Calculated properties

Q: What does MACE-MPA-0 (machine-learned potential) give for Cd2S3Se2Zn3 in #160?
A: The K_0 is 55 GPa.